Computed values

formula & space group & system & functional & remark & result \\
\hline
CaMgPt$_2$Al$_2$ & P-3m1, No. 164 & - & MACE-MPA-0 (machine-learned potential) & - & shear modulus (Hill average) 33.39 GPa; Young's modulus (Hill average) 85.69 GPa; elastic constant C11 156.5 GPa; elastic constant C12 76.91 GPa; elastic constant C13 35.52 GPa; elastic constant C33 64.36 GPa \\
TiCo (100) surface & Pnma, No. 62 & 7.8 Å thick layer & PBEsol & - & surface energy 2.54 J/m2 \\
Ta$_2$Ru$_5$Al$_3$ & P-1, No. 2 & mercury incorporated on the aluminum sublattice (site 1 of 2), on 1 of 9 sublattice sites & r²SCAN+D3(BJ) & - & density of states within about 0.4 eV of the Fermi level 0.395 states/eV per atom \\
SrY$_2$F$_8$ & C2, No. 5 & - & r²SCAN+SOC & doubtful & hole mass (harmonic mean over directions) 2.804 m_e \\
BaH$_2$I$_2$O$_7$ & C2/c, No. 15 & arsenic incorporated on the oxygen sublattice (site 4 of 4), on 1 of 14 sublattice sites & GW (G0W0@r²SCAN) & - & calculated gap between filled and empty levels 2.010 eV \\
Pb2CdS3 & Cmcm & (001) surface, 5.8 Å film & HSE06 & - & calculated band gap 2.20 eV \\
KCaClBr2 & Cmcm & (110) surface, 12.1 Å film & HSE06 & - & surface energy 0.28 J/m2 \\
Ti$_4$CoRu$_5$Ir$_2$Al$_4$ & Imm2, No. 44 & middle pair & r²SCAN+SOC & - & density of states within about 0.4 eV of the Fermi level 0.237 states/eV per atom \\
Ti$_2$AlN MAX phase & - & niobium incorporated on the titanium sublattice, on 1 of 16 sublattice sites & r2SCAN & - & density of states within about 0.4 eV of the Fermi level 0.414 states/eV per atom \\
La2GaAl2Ge & P-6m2 & - & r2SCAN & - & density of states within about 0.2 eV of the Fermi level 0.405 states/eV per atom \\
Ba$_2$Ca$_7$Se$_3$Te$_6$ & Cm, No. 8 & - & r2SCAN & - & volume 32.8 Å³/atom \\
Ag$_2$Nb$_2$SeS$_5$ & Cm, No. 8 & - & r2SCAN & - & density of states within about 0.4 eV of the Fermi level 0.082 states/eV per atom; energy of mixing from AgNbSe3 and AgNbS3 in the Cmcm structure 1.194 meV/atom \\
Y$_2$Sc$_5$N$_7$ (100) surface & C2/m, No. 12 & 10.2 Å thick layer & PBEsol & - & surface energy 1.45 J/m2 \\
MgZn2CoF8 & P-1 & - & LDA & doubtful: it includes the strain energy of another functional's geometry & energy of mixing from Mg3CoF8 and Zn3CoF8 in the C2/m structure 1.418 meV/atom \\
HfRhPtIn & I-4m2 & (100) surface, 4.2 Å film & HSEsol+SOC & - & density of states within about 0.2 eV of the Fermi level 0.318 states/eV per atom \\
Lu$_2$MnSe$_4$ & I4$_1$/amd, No. 141 & - & PBEsol & - & largest spin moment on one atom 4.253 μB \\
Zr$_4$GeC$_2$As & P-6m2, No. 187 & - & r²SCAN+D3(BJ) & - & density of states within about 0.2 eV of the Fermi level 0.349 states/eV per atom \\
CaAuSb (10-10) surface & P6$_3$mc, No. 186 & 4.0 Å thick layer & PET-OMAD-S (machine-learned potential) & - & surface energy 0.77 J/m2 \\
potassium silver carbonate & Pcca, No. 54 & - & r2SCAN & - & lattice constant a 5.681 Å; lattice constant b 10.30 Å; lattice constant c 5.875 Å \\
Ra2Mg2SbPH2 & Pm & - & r2SCAN & - & mean electron effective mass 0.34 m_e \\
wolframite-type scandium tantalate & - & bromine incorporated on the oxygen sublattice (next to 2 Sc and 1 Ta), on 1 of 16 sublattice sites & r2SCAN & - & substitution energy 6.28 eV \\
MgZnSn$_2$As$_4$ & I-4, No. 82 & indium incorporated on the magnesium sublattice, on 1 of 5 sublattice sites & r2SCAN & - & lattice constant a 5.984 Å; lattice constant c 11.95 Å; mean distance from the doped site to its 4 nearest neighbours 2.652 Å; change in volume per atom 1.105 % \\
Zn$_3$In$_2$Se$_6$ & P3m1, No. 156 & neutral selenium-site vacancy (next to 4 Zn), supercell of 33 atoms & r²SCAN+D3(BJ) & - & calculated widest gap near the Fermi level 0.846 eV; calculated gap between filled and empty levels 0.000 eV \\
Cr$_3$Ni$_3$C$_2$N$_2$ & Cm, No. 8 & - & LDA & - & density of states within about 0.4 eV of the Fermi level 0.786 states/eV per atom; largest spin moment on one atom 0.000 μB \\
La$_2$YSb$_3$O$_8$I$_2$ & I4mm, No. 107 & - & r2SCAN & - & hole mass (harmonic mean over directions) 1.107 m_e; energy of mixing from LaY2O4I and LaSb2O4I in the P4/mmm structure -32.23 meV/atom \\
cesium bromodiiodide (010) surface & Pnma, No. 62 & 13.1 Å thick layer & PBEsol+D3(BJ) & - & electron affinity 3.90 eV \\
Au3In3Sb & R-3 & - & r2SCAN & - & volume 24.6 Å³/atom \\
Hf$_3$Ti$_2$S$_4$Se$_6$ & - & neutral sulfur-site vacancy (site 2 of 4) in a sheet, supercell of 30 atoms & TASK & - & work function 4.74 eV \\
MoSSe & Pnnm, No. 58 & 2D form, N = 3 layers & r²SCAN+D3(BJ) & - & ionization energy 5.32 eV \\
1T-niobium ditelluride & - & zirconium incorporated on the niobium sublattice, on 1 of 9 sublattice sites & LDA & - & density of states within about 0.4 eV of the Fermi level 0.625 states/eV per atom \\
Pb4Hf3TiO12 & Pm & - & HSE06 & - & lattice constant a 4.182 Å; lattice constant b 11.53 Å; lattice constant c 5.796 Å \\
ZrSn$_4$S$_2$Se$_8$ & Cm, No. 8 & 2D form, N = 2 layers & SevenNet-0+D3(BJ) (machine-learned potential) & - & cleavage energy 0.32 J/m2 \\